Calculated properties

aluminum nitride (AlN), zinc substituting for aluminum, charge +1, spin 1, about Cs symmetry, nucleus: Zn with 4 N at 1.92 to 2.15 Å, part of the defect, 2.12 Å from the atom with the most spin by DD-PBE0 on HSE06 geometries → CQ(⁶⁷Zn) -43.8 MHz, Voronoi atomic spin population ρ 0.102 electrons
TaBr5(ads) → TaBr4(ads) + Br(ads) on Si-terminated TaSi2(10-12), CH3-precovered at 6.5 nm⁻², slab cell with a surface area of 1.53 nm² by harmonic transition-state theory on r2SCAN+rVV10//rev-vdW-DF2 (remark: the same calculation in rev-vdW-DF2 missed its lab check on clean surfaces' barriers; the surface itself rearranges; the saddle has no imaginary mode on a rigid slab; the layer rearranges into a higher form than its reference, and a lower one may exist; getting through the layer probably has a higher barrier; may be too fast, as any rise to the separated fragments isn't counted) → log10 of the rate constant of the forward reaction in s⁻¹ at 200 °C 5.9, log10 of the rate constant of the forward reaction in s⁻¹ at 300 °C 6.7, log10 of the rate constant of the forward reaction in s⁻¹ at 400 °C 7.2
the reaction RhCl(CO)2* → RhCl(CO)* + CO* on Si-terminated MnP-type RhSi(011) (axes b < a < c) precovered with 3.8 N(CH3)2 per nm², 1.58 nm² cell by harmonic transition-state theory on r2SCAN+rVV10//rev-vdW-DF2 (remark: the same calculation in rev-vdW-DF2 missed its lab check on clean surfaces' barriers; may be too fast, as any rise to the separated fragments isn't counted) → log10 of the rate constant of the forward reaction in s⁻¹ at 200 °C 2.2, log10 of the rate constant of the forward reaction in s⁻¹ at 300 °C 4.1, log10 of the rate constant of the forward reaction in s⁻¹ at 400 °C 5.5, log10 of the reactive uptake coefficient at 300 °C, excluding site blocking by the layer 0.0
carbon (C) [Fd-3m, cubic], nickel on a lattice site, charge 0, spin 1, about C3v symmetry, nucleus: C with 4 C at 1.52 to 1.55 Å, 3.91 Å from the atom with the most spin, mean of 6 alike by PBEsol on HSE06 geometries → A_iso(¹³C) 12.2 MHz, anisotropic ¹³C HFC A_aniso (A∥ = A_iso + 2A_aniso) 1.79 MHz, Voronoi atomic spin population ρ 0.026 electrons
gaseous SiHMe2, name: hydridodimethylsilicon by binary-encounter-Bethe (BEB) theory on G0W0 levels//ωB97X-D3(BJ) (remark: this method missed its lab check) → peak total electron-impact ionisation cross-section 10.6 Å²
polar Pca2₁ phase of HfO2 with 6.25 cat.% Al and 6.25 cat.% V, zero stress, one Hf28Al2V2O64 SQS supercell, coherent switching path through the t-phase by GGA-PBEsol (remark: not checked against measurements; the tetragonal structure is distorted) → ΔEsw (switching barrier) 29.1 meV per formula unit, relative energy of the reversed state (initial state = 0, dopants not redistributed) 11.6 meV per formula unit, spontaneous polarisation along c, taken as half the switched charge 36.2 μC/cm²
SiO2(101) (α-cristobalite, 4.9 single silanols/nm²), reaction O-H* + GeH4 → O-GeH3* + H2 (first ligand exchange), A_cell = 1.63 nm² by transition-state theory on r2SCAN+rVV10 (remark: this method missed its lab check on barriers) → log10(kf/s⁻¹) at 300 °C starting from the adsorbed pre-reaction complex -4.8, log10(kf/s⁻¹) at 400 °C starting from the adsorbed pre-reaction complex -2.4
InAlP2, P-4m2 phase, with 6.25% of P replaced by Te (1.4 × 10^21 cm^-3), ordered alloy, neutral dopants in a periodic supercell, undoped r2SCAN lattice parameters, without SOC by r²SCAN (remark: not checked against measurements; the sampled k-points may miss some valleys) → Fermi level position above the CBM (pristine host, same electron density, compensating jellium) 0.383 eV
gallium phosphide (GaP) [F-43m, cubic], Ni_i at the P-terminated core of the 90° Shockley partial, Burgers vector 1/6⟨112⟩, line along ⟨110⟩, glide plane (111), core structure: glide set, with the double-period reconstruction, one defect per 15.4 Å of line by HSE06 on r2SCAN geometries (remark: the same calculation in r2SCAN missed its lab check in Si; includes the potential of a charged line, which depends on the cell) → binding energy to the dislocation (positive = attractive) for a mid-gap Fermi level, charge state -2 at the core and 0 in the bulk 1.12 eV
amorphous mixed oxide of indium, gallium and zinc in the atomic proportions 2:3:1, Ga atom (bonded to 4 O; 3.52 Å from the defect) at an O vacancy holding one H (charge +1; as H on metal; the missing O was bonded to 2 In and 2 Ga; nearest metals Ga at 1.9 Å, Ga at 2.4 Å, In at 2.4 Å, In at 2.8 Å and In at 3.4 Å) by r²SCAN (remark: not checked against measurements; a learned potential made the glass; without the cell's charged background, about 0.2 eV higher per unit of positive charge; with the core hole its sign may differ) → Ga 1s binding energy shift without final-state effects, relative to the Ga average in the defect-free film 0.27 eV, Ga 1s binding energy shift without final-state effects, relative to the same atom in the absence of the defect -0.05 eV
polar orthorhombic (Pca21) Hf0.5Zr0.5O2 with Ca on 3.12% of the cation sites, compensating vacancies on 1.56% of the O sites and uncompensated vacancies on 1.56% of the O sites, stress-free, one quasi-random Zr16Hf15CaO62 cell, single domain, axis 1 the long one and 3 along the polarization as counted from fluorite by r²SCAN (remark: not checked against measurements) → stiffness matrix element C44 82 GPa, stiffness matrix element C55 77 GPa, stiffness matrix element C66 115 GPa
amorphous mixed oxide of indium, gallium and zinc in the atomic proportions 1:3:6, O atom (bonded to 2 In and 2 Zn at 1.95 to 2.27 Å), defect-free quenched configuration #6 by HSE06 on r2SCAN geometries (remark: such values missed their lab check; a learned potential made the glass) → C_Q(¹⁷O) -2.72 MHz
zircon-type hafnium silicate, silicon antisite on the hafnium site neighboring an oxygen-site vacancy, C1 geometry, q = -2 by PBEsol at r2SCAN's lattice → mean separation of the defect's silicon atom from 2 neighbouring oxygen atoms 1.951 Å
amorphous SiO2 with one OH group per six Si atoms (Si36O75H6 model), reaction Si-O + H2S → Si-SH + H-O of one molecule with one Si-O bond, lowest-lying among such bonds considered by rev-vdW-DF2 on r2SCAN+rVV10 geometries (remark: barely checked against measurements; the glass is a bond-switching model; probably about 0.2 eV too low, to judge by coupled cluster on molecules) → ΔE‡ (relative to the separated gas molecule and glass) 0.89 eV
indium phosphide (InP), beryllium substituting for indium neighboring nitrogen substituting for phosphorus, lowest-energy structure taken separately for each charge by HSE (remark: a charge isn't stable at this strain) → formation energy relative to the unstrained crystal at -2% biaxial strain in the (001) plane, most stable orientation, defect charge +2, Fermi energy at the valence band edge 103 meV
(0001) LaF3, ligand transfer F* + Al(CH3)3 → CH3* + AlF(CH3)2, which hands CH3 to a top La atom (originally bonded to 9 F; already with 2 CH3 in place of as many F), 1.33 nm² slab cell by HSE06-D3(BJ)//r2SCAN+rVV10 (remark: r2SCAN+rVV10 missed its lab check on barriers; a higher saddle may lie on the way; the barrier may be largely the molecule's release from another site; the ligand ends on another atom) → overall barrier including desorption (largest rise from any state to a later one) 2.47 eV
molybdenum mononitride (MoN) [Pnma, orthorhombic], potassium substituting for molybdenum, element-rich limits at μi = μi(pure element) or where a vacancy formation energy reaches zero, other compounds neglected by RPBE on r2SCAN geometries (remark: not checked against measurements; the perfect host can distort, which makes this less sure) → dissolution energy of K from bulk K (Mo-rich) 4.27 eV, dissolution energy of K from bulk K (N-rich) 3.83 eV
TiAl [P4/mmm], Br trapped at a vacancy of Ti, Br next to 4 Ti and 8 Al by r²SCAN (remark: run without spin, though r2SCAN would give the crystal moments; rough, from a coarse k-mesh) → V_rel 5.5 Å3
fluorite CoSi2 Σ9 (221)[1-10] symmetric tilt grain boundary with C replacing Si, 0.79 solute atoms/nm² by LAK + Landauer transport (remark: the same calculation in r2SCAN missed its lab check on pure metals' clean boundaries; may not be converged) → increase in resistance-area product over the clean boundary 0.42 fΩ m², areal resistance 2.48 fΩ m², electron reflection coefficient R (mean) 66.6 %, area-normalised Landauer conductance, G/A 0.2690 ×10¹⁵ S/m²
W [Pm-3n], Pd migration by the interstitial mechanism by r²SCAN (remark: not checked against measurements) → solution energy at the highest saddle point, relative to bulk Pd 8.02 eV
the reaction Pt(MeCp)(CH3)3(g) + 41/4 O2(g) → Pt(s) + 9 CO2(g) + 11/2 H2(g) + 5/2 H2O(g) by optB88-vdW//rev-vdW-DF2 (remark: this method missed its lab check, putting depositions too far uphill) → ΔE_rxn (electronic) -41.79 eV, reaction Gibbs energy at 200 °C with all gaseous species at partial pressures of 1 bar -45.35 eV, reaction Gibbs energy at 300 °C with all gaseous species at partial pressures of 1 bar -45.95 eV, reaction Gibbs energy at 400 °C with all gaseous species at partial pressures of 1 bar -46.57 eV
Ti atom inserted into amorphous W39Si23N38, geometry-optimized from the largest cavities, site average by RPBE on r2SCAN geometries (remark: not checked against measurements; a learned potential made the glass; an estimate, as the glass settled further at some sites; the glass settled further at some sites) → formation energy in the Ti-rich limit (bulk Ti reference) -1.41 eV
bare (111)-oriented copper surface, C atom (bonded to 3 H and C; one of 3 alike) of intact adsorbed (3-aminopropyl)triethoxysilane, surface concentration Γ = 0.67 nm⁻² by PBEsol ΔSCF on r2SCAN+rVV10 geometries (remark: its lab check passed, but had no case like this) → C 1s core-level binding energy (CLBE, Fermi-level reference, aligned to one measured peak) 284.58 eV
Si0.5Ge0.5(100) with every dimer's Si capped by OH and its Ge by H, the OH groups on alternate sides of the row, band of the rock of CH3 bonded to Si (mixed with the antisymmetric Si-C stretch of CH3 bonded to Si; the 2nd highest in wavenumber of 3 such; 2 modes per cell) at the reacting site after the step O-H* + SiMe3(NMe2) → O-SiMe3* + HNMe2, 1.2 nm² per periodic cell by GGA-PBEsol (remark: one random arrangement of the alloy; the product may have lower forms) → intensity-weighted band center in the harmonic approximation 744 cm⁻¹
C diffusion along the (11-24)[1-100] symmetric tilt grain boundary in hcp Ru by r²SCAN (remark: this method missed its lab check) → interstitial C migration energy along [1-100] 1.67 eV, interstitial C migration energy along [22-4-3] 1.35 eV
vacuum-separated Hf0.5Zr0.5O2 (110) slab containing 8 cation layers and constructed from the monoclinic structure (space group P21/c), 1 additional O incorporated as peroxide at each surface, cell area 38 Å², Hf and Zr on alternating atomic planes by r2SCAN+rVV10 (remark: not checked against measurements) → effective coordination number in cation layer 1, counted from the surface with the higher vacuum level 5.6, effective coordination number in cation layer 2, counted from the surface with the higher vacuum level 6.9, effective coordination number in cation layer 3, counted from the surface with the higher vacuum level 6.7, effective coordination number in cation layer 4, counted from the surface with the higher vacuum level 6.7, effective coordination number in cation layer 5, counted from the surface with the higher vacuum level 6.7, effective coordination number in cation layer 6, counted from the surface with the higher vacuum level 6.7
a-GeSe2, reaction Ge-Se + HBr → Ge-Br + H-Se of one molecule with one Ge-Se bond, single typical site: bond length 2.36 Å, Ge under attack with 4 Se neighbors, departing Se with 2 Ge neighbors and a bond angle of 102° by r2SCAN on r2SCAN+rVV10 geometries (remark: barely checked against measurements; a learned potential made the glass; probably about 0.2 eV too low, to judge by coupled cluster on molecules) → ΔE‡ (relative to the separated gas molecule and glass) 1.39 eV, Ea (from the molecule's lowest state next to the bond) 0.45 eV
hafnium oxide (HfO2) [Pca21, orthorhombic], fluorine substituting for oxygen neighboring silicon substituting for hafnium, charge 0, spin 1/2, on the O site with 3 Hf at a mean 2.10 Å, about C1 symmetry, nucleus: Hf with 7 O at 2.02 to 2.26 Å, 3.39 Å from the atom with the most spin by DD-PBE0 on HSE06 geometries (remark: this charge is never the stable one; the electron may be partly the host's own) → Voronoi atomic spin population ρ 0.009 electrons
ZrBr4* + SiH3* → ZrBr3* + SiH3Br* on Si-terminated ZrSi2(021), indexed in the c < a < b setting by harmonic transition-state theory on RPBE//rev-vdW-DF2 (remark: the saddle is only one stage's, and another may be higher; a lower path, on which other bonds change too, may exist; the barrier may be too low, as DFT didn't follow the whole path; DFT didn't follow the whole path) → log10 of the site-normalized forward rate constant in s⁻¹ at unit coverages, 200 °C -0.7, log10 of the site-normalized forward rate constant in s⁻¹ at unit coverages, 300 °C 1.8, log10 of the site-normalized forward rate constant in s⁻¹ at unit coverages, 400 °C 3.5, log10(k_rev/s⁻¹) at 300 °C, per site at unit coverages 6.7
Ti in place of Ni at the NiAl(110)/Ta(110) (bcc) coincidence interface, solute coverage 1 atom per 0.70 nm², 2:3 coincidence cell, 0° rotation, Ta strained 0.1% and 0.1% by GGA-PBEsol (remark: the same calculation in r2SCAN missed its lab check; an idealized interface, with no sites tried inside the Ta; the conductor would break within itself first) → Δ(2γ_int) per solute atom in the Rice-Wang model, solute on the Ta fracture surface (negative = embrittling) 0.91 eV
tantalum(V) nitride (Ta3N5) [Cmcm, orthorhombic], potassium substituting for tantalum, 8f position, CN = 6 (N), average neighbour distance 2.09 Å by r²SCAN (remark: a lower state may be missing) → number of unpaired spins in charge state -4 0.0
the reaction SiH3CH3* → CH3* + SiH3* on Ni-terminated δ-Ni2Si(100) (axes b < a < c) precovered with 2.9 PF3 per nm², 1.05 nm² cell by rev-vdW-DF2 (remark: this method missed its lab check on clean surfaces' barriers; the barrier may be too high, as the path starts above the reactants' lowest state; the layer rearranges into a higher form than its reference, and a lower one may exist) → saddle-point energy with respect to the gaseous reactant -0.37 eV